Relaxed structures from a DFT study of these cases:
- a 2-atom Zn cluster on bare RuO2(110)
- a single Zn adatom on bare RuO2(110)
- a 3-atom Zn cluster on bare RuO2(110)
- a 4-atom Zn cluster on bare RuO2(110)
- a 5-atom Zn cluster on bare RuO2(110)
- a 6-atom Zn cluster on bare RuO2(110)

They can include metastable forms and reference structures, such as a clean host or a free molecule. Learned potentials proposed many of the starting structures, and made any amorphous part.

A slab (O72Ru36Zn5, net moment 5.6 μB), relaxed in RPBE with the first 36 atoms held:
113
Lattice="11.253 0 0 -4.1649 10.4539 0 0 0 27.3" pbc="T T F"
O 0 0 2
O 8.684 1.742 2
O 6.114 3.484 2
O 3.544 5.227 2
O 0.975 6.969 2
O -1.595 8.711 2
O 2.367 0.725 3.229
Ru 4.342 0.871 3.229
Ru 9.968 0.871 3.229
O 6.316 1.017 3.229
O -0.202 2.467 3.229
Ru 1.772 2.613 3.229
Ru 7.399 2.613 3.229
O 3.747 2.759 3.229
O 8.481 4.21 3.229
Ru -0.797 4.356 3.229
Ru 4.829 4.356 3.229
O 1.177 4.502 3.229
O 5.912 5.952 3.229
Ru 2.259 6.098 3.229
Ru 7.886 6.098 3.229
O -1.393 6.244 3.229
O 3.342 7.694 3.229
Ru -0.31 7.84 3.229
Ru 5.316 7.84 3.229
O 7.291 7.986 3.229
O 0.772 9.437 3.229
Ru -2.88 9.582 3.229
Ru 2.747 9.582 3.229
O 4.721 9.728 3.229
O 0 0 4.457
O 8.684 1.742 4.457
O 6.114 3.484 4.457
O 3.544 5.227 4.457
O 0.975 6.969 4.457
O -1.595 8.711 4.457
O 1.775 2.612 5.149
O -0.796 4.355 5.145
O 7.885 6.099 5.145
O 5.314 7.842 5.149
O 4.345 0.869 5.154
O 2.744 9.585 5.154
Ru 5.627 0 6.418
O 1.974 0.138 6.444
O 6.711 1.599 6.445
Ru 3.066 1.737 6.405
O -0.6 1.882 6.441
O 4.146 3.343 6.445
Ru 0.488 3.485 6.393
O 8.085 3.626 6.434
O 1.574 5.088 6.441
Ru -2.082 5.227 6.392
O 5.515 5.366 6.439
O -0.996 6.828 6.435
Ru 6.601 6.969 6.392
O 2.942 7.111 6.446
O 7.688 8.572 6.439
Ru 4.023 8.717 6.406
O 0.378 8.854 6.445
O 5.115 10.316 6.447
Ru 0.001 0 6.468
Ru 8.682 1.743 6.467
Ru 6.115 3.483 6.464
Ru 3.545 5.227 6.468
Ru 0.973 6.97 6.466
Ru -1.593 8.711 6.464
O 4.334 0.877 7.674
O 1.772 2.614 7.651
O -0.802 4.359 7.66
O 7.891 6.095 7.66
O 5.317 7.84 7.651
O 2.755 9.577 7.674
O 0.002 -0.001 8.445
O 8.689 1.746 8.432
O 6.114 3.492 8.428
O 3.546 5.227 8.445
O 0.974 6.963 8.432
O -1.601 8.71 8.428
Ru 1.755 2.626 9.55
Ru -0.811 4.365 9.554
Ru 7.9 6.089 9.553
Ru 5.336 7.828 9.551
O 2.362 0.76 9.729
Ru 4.342 0.871 9.669
Ru 9.961 0.868 9.744
O 6.321 1.025 9.687
O -0.207 2.497 9.724
Ru 7.394 2.612 9.73
O 3.713 2.752 9.728
Ru 4.833 4.345 9.747
O 1.148 4.496 9.723
O 5.942 5.957 9.726
Ru 2.26 6.107 9.744
O 3.377 7.702 9.728
Ru -0.31 7.846 9.73
O 7.298 7.957 9.725
O 0.768 9.431 9.687
Ru -2.868 9.584 9.747
Ru 2.747 9.583 9.669
O 4.728 9.694 9.728
O 8.484 4.215 9.757
O -1.395 6.24 9.757
O 0.002 -0.001 10.834
O 3.546 5.226 10.834
O 8.666 1.662 11.067
O 6.044 3.439 11.077
O 1.044 7.017 11.068
O -1.577 8.795 11.077
Zn 7.565 0.461 12.111
Zn 5.335 1.968 12.115
Zn 1.753 8.483 12.112
Zn -0.474 9.998 12.115
Zn 1.467 10.451 13.637

A slab (O72Ru36Zn6, net moment 1.9 μB), relaxed in PBEsol with the first 36 atoms held:
114
Lattice="11.253 0 0 -4.1649 10.4539 0 0 0 27.3" pbc="T T F"
O 0 0 2
O 8.684 1.742 2
O 6.114 3.484 2
O 3.544 5.227 2
O 0.975 6.969 2
O -1.595 8.711 2
O 2.367 0.725 3.229
Ru 4.342 0.871 3.229
Ru 9.968 0.871 3.229
O 6.316 1.017 3.229
O -0.202 2.467 3.229
Ru 1.772 2.613 3.229
Ru 7.399 2.613 3.229
O 3.747 2.759 3.229
O 8.481 4.21 3.229
Ru -0.797 4.356 3.229
Ru 4.829 4.356 3.229
O 1.177 4.502 3.229
O 5.912 5.952 3.229
Ru 2.259 6.098 3.229
Ru 7.886 6.098 3.229
O -1.393 6.244 3.229
O 3.342 7.694 3.229
Ru -0.31 7.84 3.229
Ru 5.316 7.84 3.229
O 7.291 7.986 3.229
O 0.772 9.437 3.229
Ru -2.88 9.582 3.229
Ru 2.747 9.582 3.229
O 4.721 9.728 3.229
O 0 0 4.457
O 8.684 1.742 4.457
O 6.114 3.484 4.457
O 3.544 5.227 4.457
O 0.975 6.969 4.457
O -1.595 8.711 4.457
O 4.348 0.866 5.112
O 1.773 2.614 5.108
O -0.797 4.362 5.109
O 7.886 6.106 5.112
O 5.322 7.852 5.114
O 2.753 9.59 5.115
Ru 5.629 0 6.336
Ru 3.065 1.736 6.318
Ru 0.487 3.489 6.314
Ru -2.083 5.232 6.318
Ru 6.595 6.979 6.327
Ru 4.041 8.717 6.337
Ru 0.004 0.003 6.385
O 1.976 0.136 6.371
O 6.714 1.608 6.379
Ru 8.681 1.752 6.395
O -0.601 1.884 6.369
O 4.146 3.347 6.37
Ru 6.112 3.489 6.382
O 8.08 3.63 6.36
O 1.581 5.091 6.376
Ru 3.55 5.23 6.394
O 5.515 5.37 6.36
O -0.99 6.834 6.378
Ru 0.98 6.971 6.39
O 2.947 7.11 6.373
O 7.693 8.576 6.379
Ru -1.588 8.712 6.404
O 0.379 8.85 6.378
O 5.12 10.326 6.383
O 4.334 0.863 7.543
O 1.773 2.613 7.516
O -0.805 4.355 7.536
O 7.884 6.1 7.537
O 2.752 9.573 7.545
O 5.306 7.83 7.555
O 0.017 0 8.305
O 8.684 1.798 8.33
O 6.108 3.509 8.301
O 3.579 5.244 8.334
O 0.99 6.961 8.314
O -1.58 8.72 8.346
Ru 1.763 2.632 9.38
Ru -0.804 4.37 9.406
Ru 7.891 6.101 9.4
Ru 4.328 0.885 9.496
Ru 9.989 0.891 9.51
O 6.316 1.022 9.522
O -0.19 2.497 9.536
O 3.716 2.752 9.543
O 1.158 4.49 9.518
O -1.408 6.236 9.54
Ru 5.33 7.825 9.498
Ru 2.749 9.588 9.46
O 4.728 9.734 9.461
O 2.341 0.765 9.557
Ru 7.375 2.654 9.557
O 8.488 4.237 9.573
Ru 4.845 4.341 9.599
O 5.945 5.966 9.629
Ru 2.279 6.089 9.569
O 3.359 7.725 9.615
Ru -0.302 7.812 9.555
O 7.303 7.972 9.56
O 0.794 9.419 9.566
Ru -2.886 9.594 9.56
O 3.549 5.212 10.635
O 8.679 1.72 10.748
O -1.548 8.809 10.807
O 7.045 10.414 10.777
O 6.024 3.394 10.907
O 0.96 6.848 10.857
Zn 5.449 1.805 11.734
Zn 5.739 9.236 11.685
Zn -0.391 10.063 11.661
Zn 7.908 0.394 11.851
Zn 1.374 8.136 12.077
Zn 1.727 10.26 12.94

A slab (O72Ru36Zn6), relaxed in PBEsol with the first 36 atoms held:
114
Lattice="11.253 0 0 -4.1649 10.4539 0 0 0 27.3" pbc="T T F"
O 0 0 2
O 8.684 1.742 2
O 6.114 3.484 2
O 3.544 5.227 2
O 0.975 6.969 2
O -1.595 8.711 2
O 2.367 0.725 3.229
Ru 4.342 0.871 3.229
Ru 9.968 0.871 3.229
O 6.316 1.017 3.229
O -0.202 2.467 3.229
Ru 1.772 2.613 3.229
Ru 7.399 2.613 3.229
O 3.747 2.759 3.229
O 8.481 4.21 3.229
Ru -0.797 4.356 3.229
Ru 4.829 4.356 3.229
O 1.177 4.502 3.229
O 5.912 5.952 3.229
Ru 2.259 6.098 3.229
Ru 7.886 6.098 3.229
O -1.393 6.244 3.229
O 3.342 7.694 3.229
Ru -0.31 7.84 3.229
Ru 5.316 7.84 3.229
O 7.291 7.986 3.229
O 0.772 9.437 3.229
Ru -2.88 9.582 3.229
Ru 2.747 9.582 3.229
O 4.721 9.728 3.229
O 0 0 4.457
O 8.684 1.742 4.457
O 6.114 3.484 4.457
O 3.544 5.227 4.457
O 0.975 6.969 4.457
O -1.595 8.711 4.457
O 4.331 0.874 5.1
O 1.758 2.62 5.106
O -0.799 4.353 5.111
O 7.897 6.086 5.106
O 5.323 7.832 5.1
O 2.745 9.58 5.097
Ru 5.619 0 6.302
Ru 3.047 1.745 6.304
Ru 0.478 3.486 6.323
Ru -2.077 5.219 6.323
Ru 6.607 6.96 6.304
Ru 4.035 8.705 6.302
O 1.966 0.135 6.379
O 6.713 1.602 6.379
Ru 8.68 1.737 6.404
O -0.603 1.875 6.387
O 4.142 3.344 6.378
Ru 6.11 3.479 6.409
O 8.079 3.618 6.387
O 1.575 5.087 6.385
Ru 3.544 5.225 6.409
O 5.512 5.36 6.38
O -0.996 6.83 6.384
Ru 0.974 6.968 6.404
O 2.942 7.103 6.381
O 7.687 8.57 6.377
Ru -1.597 8.711 6.408
O 0.37 8.845 6.38
O 5.118 10.313 6.378
Ru 7.086 10.448 6.408
O 4.328 0.875 7.49
O 1.76 2.617 7.529
O 7.894 6.087 7.529
O 5.325 7.829 7.49
O 2.744 9.579 7.473
O -0.8 4.352 7.562
O 8.697 1.764 8.337
O 6.105 3.481 8.349
O 3.547 5.219 8.349
O 0.953 6.936 8.336
O -1.606 8.71 8.346
O -4.162 10.445 8.347
Ru 4.288 0.896 9.405
Ru 1.728 2.635 9.397
Ru -0.801 4.35 9.443
Ru 7.922 6.064 9.397
Ru 5.361 7.803 9.405
Ru 2.742 9.576 9.379
O 2.308 0.763 9.542
O 6.289 1.012 9.458
O 3.682 2.787 9.542
O 5.968 5.911 9.542
O 3.36 7.687 9.457
O 7.341 7.936 9.541
O 0.756 9.448 9.452
O 4.728 9.704 9.453
Ru 9.963 0.863 9.563
O -0.219 2.472 9.601
Ru 7.393 2.602 9.566
O 8.492 4.194 9.604
Ru 4.825 4.349 9.585
O 1.158 4.505 9.602
Ru 2.258 6.097 9.565
O -1.384 6.226 9.598
Ru -0.314 7.836 9.561
Ru -2.885 9.576 9.585
O 8.575 1.573 10.854
O 6.029 3.33 10.882
O 3.62 5.366 10.881
O 1.073 7.123 10.85
O -1.488 8.836 10.876
O 6.971 10.314 10.877
Zn 7.641 0.127 11.621
Zn 5.17 1.813 11.579
Zn 4.48 6.882 11.578
Zn 2.006 8.569 11.619
Zn 5.864 8.973 11.593
Zn -0.381 10.178 11.592

A slab (O72Ru36Zn6), relaxed in PBEsol with the first 36 atoms held:
114
Lattice="11.253 0 0 -4.1649 10.4539 0 0 0 27.3" pbc="T T F"
O 0 0 2
O 8.684 1.742 2
O 6.114 3.484 2
O 3.544 5.227 2
O 0.975 6.969 2
O -1.595 8.711 2
O 2.367 0.725 3.229
Ru 4.342 0.871 3.229
Ru 9.968 0.871 3.229
O 6.316 1.017 3.229
O -0.202 2.467 3.229
Ru 1.772 2.613 3.229
Ru 7.399 2.613 3.229
O 3.747 2.759 3.229
O 8.481 4.21 3.229
Ru -0.797 4.356 3.229
Ru 4.829 4.356 3.229
O 1.177 4.502 3.229
O 5.912 5.952 3.229
Ru 2.259 6.098 3.229
Ru 7.886 6.098 3.229
O -1.393 6.244 3.229
O 3.342 7.694 3.229
Ru -0.31 7.84 3.229
Ru 5.316 7.84 3.229
O 7.291 7.986 3.229
O 0.772 9.437 3.229
Ru -2.88 9.582 3.229
Ru 2.747 9.582 3.229
O 4.721 9.728 3.229
O 0 0 4.457
O 8.684 1.742 4.457
O 6.114 3.484 4.457
O 3.544 5.227 4.457
O 0.975 6.969 4.457
O -1.595 8.711 4.457
O 4.355 0.861 5.106
O 1.782 2.606 5.099
O -0.798 4.355 5.097
O 7.876 6.104 5.1
O 5.303 7.848 5.106
O 2.746 9.582 5.111
Ru 3.066 1.736 6.304
Ru 0.493 3.48 6.301
Ru 9.165 5.23 6.301
Ru 6.592 6.974 6.304
Ru 4.024 8.715 6.324
Ru 1.468 10.448 6.323
Ru 0.002 0.001 6.408
O 1.97 0.136 6.379
O 6.715 1.605 6.385
Ru 8.685 1.744 6.404
O -0.601 1.879 6.379
O 4.146 3.345 6.378
Ru 6.114 3.486 6.408
O 8.082 3.622 6.379
O 1.576 5.088 6.378
Ru 3.543 5.224 6.408
O 5.512 5.364 6.379
O -0.995 6.832 6.378
Ru 0.973 6.966 6.404
O 2.942 7.104 6.386
O 7.688 8.574 6.378
Ru -1.597 8.709 6.408
O 0.372 8.847 6.386
O 5.12 10.317 6.385
O 4.352 0.863 7.529
O 1.784 2.605 7.489
O -0.798 4.355 7.47
O 7.874 6.106 7.489
O 5.306 7.847 7.529
O 2.746 9.582 7.561
O 8.665 1.714 8.337
O 6.108 3.486 8.348
O 3.548 5.222 8.348
O 0.992 6.995 8.337
O -1.601 8.713 8.348
O -4.161 10.449 8.348
Ru 4.382 0.842 9.396
Ru 1.816 2.581 9.403
Ru -0.798 4.354 9.375
Ru 7.84 6.127 9.404
Ru 5.275 7.866 9.396
Ru 2.746 9.581 9.442
O 2.428 0.69 9.54
O -0.183 2.462 9.452
O 3.8 2.713 9.54
O 8.47 4.226 9.453
O 1.187 4.482 9.453
O 5.857 5.995 9.54
O -1.414 6.246 9.453
O 7.229 8.018 9.54
Ru 9.969 0.873 9.565
O 6.329 1.005 9.601
Ru 7.401 2.614 9.565
Ru 4.828 4.354 9.583
Ru 2.255 6.094 9.565
O 3.327 7.703 9.601
Ru -0.312 7.835 9.565
O 0.786 9.427 9.601
Ru -2.881 9.581 9.583
O 4.706 9.736 9.601
O 0.08 0.145 10.88
O 8.791 1.901 10.859
O 6.219 3.612 10.88
O 3.438 5.096 10.88
O 0.865 6.807 10.859
O -1.677 8.563 10.88
Zn 0.952 1.652 11.58
Zn 9.757 3.328 11.609
Zn 2.36 3.728 11.58
Zn 7.296 4.98 11.58
Zn -0.104 5.382 11.61
Zn -2.55 7.057 11.58

A slab (O72Ru36Zn6, net moment 3.2 μB), relaxed in PBEsol with the first 36 atoms held:
114
Lattice="11.253 0 0 -4.1649 10.4539 0 0 0 27.3" pbc="T T F"
O 0 0 2
O 8.684 1.742 2
O 6.114 3.484 2
O 3.544 5.227 2
O 0.975 6.969 2
O -1.595 8.711 2
O 2.367 0.725 3.229
Ru 4.342 0.871 3.229
Ru 9.968 0.871 3.229
O 6.316 1.017 3.229
O -0.202 2.467 3.229
Ru 1.772 2.613 3.229
Ru 7.399 2.613 3.229
O 3.747 2.759 3.229
O 8.481 4.21 3.229
Ru -0.797 4.356 3.229
Ru 4.829 4.356 3.229
O 1.177 4.502 3.229
O 5.912 5.952 3.229
Ru 2.259 6.098 3.229
Ru 7.886 6.098 3.229
O -1.393 6.244 3.229
O 3.342 7.694 3.229
Ru -0.31 7.84 3.229
Ru 5.316 7.84 3.229
O 7.291 7.986 3.229
O 0.772 9.437 3.229
Ru -2.88 9.582 3.229
Ru 2.747 9.582 3.229
O 4.721 9.728 3.229
O 0 0 4.457
O 8.684 1.742 4.457
O 6.114 3.484 4.457
O 3.544 5.227 4.457
O 0.975 6.969 4.457
O -1.595 8.711 4.457
O 4.349 0.88 5.112
O 1.777 2.618 5.111
O -0.796 4.359 5.109
O 7.885 6.099 5.111
O 5.315 7.841 5.114
O 2.754 9.587 5.114
Ru 5.63 0.008 6.33
Ru 3.066 1.741 6.323
Ru 0.49 3.487 6.318
Ru -2.081 5.228 6.319
Ru 6.594 6.973 6.326
Ru 4.033 8.71 6.333
Ru 0.005 0 6.386
O 1.974 0.139 6.361
O 6.724 1.607 6.384
Ru 8.692 1.742 6.4
O -0.594 1.88 6.363
O 4.147 3.35 6.38
Ru 6.115 3.487 6.389
O 8.085 3.623 6.372
O 1.575 5.094 6.377
Ru 3.542 5.231 6.407
O 5.508 5.369 6.377
O -0.995 6.837 6.372
Ru 0.974 6.976 6.384
O 2.944 7.11 6.375
O 7.688 8.575 6.374
Ru -1.594 8.716 6.393
O 0.375 8.854 6.366
O 5.122 10.316 6.384
O 4.337 0.861 7.542
O 1.774 2.617 7.536
O -0.797 4.351 7.538
O 7.888 6.1 7.531
O 5.319 7.828 7.55
O 2.733 9.583 7.532
O 0.032 0.007 8.302
O 8.727 1.762 8.333
O 6.116 3.504 8.306
O 3.547 5.238 8.348
O 0.962 6.991 8.299
O -1.592 8.734 8.327
Ru 1.771 2.631 9.401
Ru -0.783 4.356 9.405
Ru 7.913 6.098 9.401
Ru 4.329 0.886 9.483
O 6.319 1.026 9.461
Ru 7.407 2.633 9.522
O 3.729 2.769 9.543
O 8.503 4.229 9.549
O -1.384 6.222 9.543
O 3.342 7.7 9.528
Ru 5.339 7.835 9.511
Ru 2.767 9.589 9.471
O 4.74 9.726 9.518
O 2.375 0.774 9.6
Ru 10.007 0.863 9.556
O -0.184 2.486 9.576
Ru 4.849 4.359 9.559
O 1.172 4.5 9.551
O 5.964 5.95 9.572
Ru 2.23 6.117 9.552
Ru -0.302 7.856 9.573
O 7.301 7.959 9.564
O 0.791 9.479 9.588
Ru -2.881 9.597 9.588
O -1.586 8.725 10.621
O 8.62 1.67 10.753
O 6.09 3.424 10.789
O 3.604 5.304 10.777
O 0.961 7.048 10.868
O 7.081 10.377 10.883
Zn 5.419 1.794 11.684
Zn 4.246 6.824 11.726
Zn 7.686 0.351 11.806
Zn 2.047 8.279 11.782
Zn 5.844 9.297 11.791
Zn 3.95 8.798 13.117

A slab (O72Ru36Zn6, net moment 3.3 μB), relaxed in PBEsol with the first 36 atoms held:
114
Lattice="11.253 0 0 -4.1649 10.4539 0 0 0 27.3" pbc="T T F"
O 0 0 2
O 8.684 1.742 2
O 6.114 3.484 2
O 3.544 5.227 2
O 0.975 6.969 2
O -1.595 8.711 2
O 2.367 0.725 3.229
Ru 4.342 0.871 3.229
Ru 9.968 0.871 3.229
O 6.316 1.017 3.229
O -0.202 2.467 3.229
Ru 1.772 2.613 3.229
Ru 7.399 2.613 3.229
O 3.747 2.759 3.229
O 8.481 4.21 3.229
Ru -0.797 4.356 3.229
Ru 4.829 4.356 3.229
O 1.177 4.502 3.229
O 5.912 5.952 3.229
Ru 2.259 6.098 3.229
Ru 7.886 6.098 3.229
O -1.393 6.244 3.229
O 3.342 7.694 3.229
Ru -0.31 7.84 3.229
Ru 5.316 7.84 3.229
O 7.291 7.986 3.229
O 0.772 9.437 3.229
Ru -2.88 9.582 3.229
Ru 2.747 9.582 3.229
O 4.721 9.728 3.229
O 0 0 4.457
O 8.684 1.742 4.457
O 6.114 3.484 4.457
O 3.544 5.227 4.457
O 0.975 6.969 4.457
O -1.595 8.711 4.457
O 4.346 0.866 5.111
O 1.773 2.613 5.108
O -0.795 4.362 5.108
O 7.886 6.108 5.11
O 5.321 7.852 5.113
O 2.752 9.589 5.113
Ru 5.628 0.001 6.333
Ru 3.064 1.736 6.317
Ru 0.488 3.488 6.315
Ru -2.082 5.233 6.316
Ru 6.596 6.98 6.325
Ru 4.041 8.718 6.334
Ru 0.003 0.004 6.39
O 1.976 0.135 6.376
O 6.713 1.609 6.382
Ru 8.679 1.754 6.401
O -0.602 1.884 6.373
O 4.146 3.347 6.371
Ru 6.111 3.491 6.384
O 8.08 3.631 6.361
O 1.583 5.091 6.378
Ru 3.55 5.229 6.396
O 5.514 5.372 6.36
O -0.988 6.834 6.381
Ru 0.982 6.97 6.393
O 2.949 7.11 6.374
O 7.693 8.578 6.384
Ru -1.587 8.711 6.41
O 0.379 8.849 6.381
O 5.119 10.328 6.387
O 4.335 0.863 7.542
O 1.774 2.613 7.518
O -0.804 4.355 7.534
O 7.885 6.101 7.533
O 2.753 9.575 7.539
O 5.308 7.831 7.552
O 0.016 0.003 8.305
O 8.681 1.798 8.334
O 6.105 3.513 8.296
O 3.581 5.243 8.332
O 0.997 6.96 8.314
O -1.577 8.721 8.349
Ru 1.764 2.63 9.383
Ru -0.805 4.37 9.406
Ru 7.894 6.103 9.396
Ru 4.33 0.884 9.495
Ru 9.985 0.892 9.511
O 6.315 1.023 9.528
O -0.19 2.497 9.533
O 3.716 2.751 9.548
O 1.158 4.487 9.518
O -1.405 6.235 9.535
Ru 5.331 7.829 9.497
Ru 2.747 9.592 9.453
O 4.725 9.734 9.46
O 2.342 0.765 9.555
Ru 7.367 2.658 9.56
O 8.489 4.238 9.569
Ru 4.851 4.341 9.603
O 5.949 5.97 9.625
Ru 2.28 6.089 9.572
O 3.362 7.729 9.613
Ru -0.296 7.812 9.557
O 7.303 7.975 9.551
O 0.795 9.42 9.569
Ru -2.885 9.596 9.557
O 3.555 5.215 10.629
O 8.673 1.723 10.749
O -1.55 8.804 10.803
O 7.048 10.415 10.777
O 6.026 3.41 10.926
O 0.969 6.848 10.866
Zn 5.445 1.822 11.743
Zn 5.761 9.231 11.689
Zn -0.401 10.054 11.665
Zn 7.903 0.386 11.845
Zn 1.393 8.149 12.071
Zn 1.713 10.276 12.952

A slab (O72Ru36Zn6, net moment 7.9 μB), relaxed in r2SCAN+rVV10 with the first 36 atoms held:
114
Lattice="11.253 0 0 -4.1649 10.4539 0 0 0 27.3" pbc="T T F"
O 0 0 2
O 8.684 1.742 2
O 6.114 3.484 2
O 3.544 5.227 2
O 0.975 6.969 2
O -1.595 8.711 2
O 2.367 0.725 3.229
Ru 4.342 0.871 3.229
Ru 9.968 0.871 3.229
O 6.316 1.017 3.229
O -0.202 2.467 3.229
Ru 1.772 2.613 3.229
Ru 7.399 2.613 3.229
O 3.747 2.759 3.229
O 8.481 4.21 3.229
Ru -0.797 4.356 3.229
Ru 4.829 4.356 3.229
O 1.177 4.502 3.229
O 5.912 5.952 3.229
Ru 2.259 6.098 3.229
Ru 7.886 6.098 3.229
O -1.393 6.244 3.229
O 3.342 7.694 3.229
Ru -0.31 7.84 3.229
Ru 5.316 7.84 3.229
O 7.291 7.986 3.229
O 0.772 9.437 3.229
Ru -2.88 9.582 3.229
Ru 2.747 9.582 3.229
O 4.721 9.728 3.229
O 0 0 4.457
O 8.684 1.742 4.457
O 6.114 3.484 4.457
O 3.544 5.227 4.457
O 0.975 6.969 4.457
O -1.595 8.711 4.457
O 4.354 0.863 5.102
O 1.781 2.607 5.095
O -0.797 4.356 5.093
O 7.877 6.104 5.096
O 5.305 7.848 5.102
O 2.747 9.582 5.105
Ru 3.062 1.739 6.319
Ru 0.492 3.481 6.309
Ru 9.166 5.23 6.309
Ru 6.596 6.972 6.319
Ru 4.027 8.714 6.335
Ru 1.467 10.45 6.335
Ru 0.001 0.001 6.423
O 1.975 0.143 6.387
O 6.711 1.597 6.395
Ru 8.684 1.743 6.424
O -0.596 1.886 6.382
O 4.142 3.339 6.387
Ru 6.115 3.485 6.423
O 8.087 3.628 6.382
O 1.571 5.082 6.382
Ru 3.543 5.226 6.423
O 5.517 5.372 6.387
O -0.999 6.825 6.382
Ru 0.974 6.968 6.424
O 2.948 7.114 6.395
O 7.683 8.568 6.387
Ru -1.596 8.71 6.423
O 0.379 8.856 6.395
O 5.114 10.309 6.395
O 1.781 2.607 7.513
O -0.797 4.356 7.489
O 7.877 6.103 7.513
O 4.349 0.866 7.565
O 5.309 7.845 7.565
O 2.747 9.582 7.6
O 8.666 1.717 8.369
O 6.114 3.482 8.367
O 3.544 5.229 8.366
O 0.991 6.994 8.369
O -1.593 8.713 8.366
O 7.086 10.452 8.367
Ru 4.387 0.841 9.42
Ru 1.798 2.595 9.411
Ru -0.797 4.356 9.381
Ru 7.86 6.116 9.411
Ru 5.272 7.871 9.42
O -0.191 2.462 9.481
O 8.472 4.218 9.482
O 1.187 4.493 9.482
O -1.404 6.25 9.482
Ru 2.747 9.582 9.459
O 2.423 0.688 9.58
Ru 9.972 0.879 9.62
Ru 7.405 2.619 9.62
O 3.801 2.722 9.58
Ru 4.829 4.356 9.609
O 5.857 5.99 9.58
Ru 2.254 6.092 9.62
Ru -0.314 7.832 9.62
O 7.236 8.023 9.58
Ru -2.879 9.582 9.609
O 6.335 1.014 9.693
O 3.323 7.697 9.693
O 0.781 9.42 9.693
O 4.712 9.745 9.693
O 0.096 0.135 10.962
O 8.796 1.909 10.957
O 6.204 3.623 10.962
O 3.455 5.088 10.963
O 0.862 6.803 10.956
O -1.69 8.577 10.963
Zn 1.133 1.535 11.602
Zn 9.766 3.339 11.616
Zn 2.537 3.606 11.602
Zn 7.121 5.105 11.602
Zn -0.108 5.373 11.616
Zn -2.727 7.176 11.602

A slab (O72Ru36Zn6, net moment 5.1 μB), relaxed in RPBE with the first 36 atoms held:
114
Lattice="11.253 0 0 -4.1649 10.4539 0 0 0 27.3" pbc="T T F"
O 0 0 2
O 8.684 1.742 2
O 6.114 3.484 2
O 3.544 5.227 2
O 0.975 6.969 2
O -1.595 8.711 2
O 2.367 0.725 3.229
Ru 4.342 0.871 3.229
Ru 9.968 0.871 3.229
O 6.316 1.017 3.229
O -0.202 2.467 3.229
Ru 1.772 2.613 3.229
Ru 7.399 2.613 3.229
O 3.747 2.759 3.229
O 8.481 4.21 3.229
Ru -0.797 4.356 3.229
Ru 4.829 4.356 3.229
O 1.177 4.502 3.229
O 5.912 5.952 3.229
Ru 2.259 6.098 3.229
Ru 7.886 6.098 3.229
O -1.393 6.244 3.229
O 3.342 7.694 3.229
Ru -0.31 7.84 3.229
Ru 5.316 7.84 3.229
O 7.291 7.986 3.229
O 0.772 9.437 3.229
Ru -2.88 9.582 3.229
Ru 2.747 9.582 3.229
O 4.721 9.728 3.229
O 0 0 4.457
O 8.684 1.742 4.457
O 6.114 3.484 4.457
O 3.544 5.227 4.457
O 0.975 6.969 4.457
O -1.595 8.711 4.457
O 4.353 0.863 5.144
O 1.78 2.608 5.139
O -0.797 4.356 5.137
O 7.878 6.103 5.14
O 5.305 7.848 5.144
O 2.747 9.582 5.148
O 1.973 0.139 6.449
Ru 3.064 1.737 6.385
O 4.145 3.342 6.449
Ru 0.493 3.481 6.384
Ru 9.165 5.23 6.384
O 5.513 5.368 6.449
Ru 6.594 6.974 6.385
O 7.685 8.572 6.449
Ru 4.024 8.716 6.4
Ru 1.469 10.449 6.4
Ru 0.002 0.002 6.48
O 6.715 1.602 6.455
Ru 8.685 1.744 6.481
O -0.598 1.883 6.45
Ru 6.115 3.486 6.48
O 8.085 3.625 6.45
O 1.574 5.085 6.45
Ru 3.543 5.224 6.48
O -0.997 6.828 6.45
Ru 0.973 6.967 6.481
O 2.944 7.108 6.456
Ru -1.597 8.709 6.48
O 0.375 8.85 6.456
O 5.118 10.315 6.455
O 1.786 2.604 7.621
O -0.798 4.355 7.601
O 7.873 6.107 7.621
O 4.355 0.862 7.652
O 5.303 7.849 7.652
O 2.747 9.582 7.691
O 8.668 1.719 8.462
O 6.112 3.486 8.461
O 3.545 5.224 8.461
O 0.99 6.991 8.462
O -1.598 8.711 8.461
O -4.163 10.453 8.461
Ru 4.387 0.84 9.546
Ru -0.798 4.355 9.542
Ru 5.271 7.87 9.546
O -0.183 2.465 9.633
Ru 1.81 2.587 9.574
O 8.471 4.227 9.633
O 1.186 4.484 9.633
Ru 7.848 6.123 9.575
O -1.413 6.246 9.634
Ru 2.747 9.582 9.601
O 2.428 0.689 9.709
Ru 9.977 0.881 9.741
Ru 7.405 2.625 9.741
O 3.802 2.716 9.709
Ru 4.829 4.355 9.741
O 5.856 5.995 9.709
Ru 2.252 6.085 9.741
Ru -0.319 7.829 9.741
O 7.23 8.021 9.71
Ru -2.88 9.582 9.741
O 6.334 1.012 9.794
O 3.323 7.698 9.794
O 0.783 9.421 9.794
O 4.71 9.744 9.795
O 0.086 0.124 11.122
O 8.787 1.894 11.096
O 6.198 3.609 11.122
O 3.46 5.101 11.122
O 0.871 6.816 11.097
O -1.681 8.586 11.122
Zn 1.062 1.565 11.889
Zn 9.751 3.317 11.918
Zn 2.482 3.66 11.889
Zn 7.178 5.048 11.889
Zn -0.094 5.393 11.917
Zn -2.655 7.143 11.888
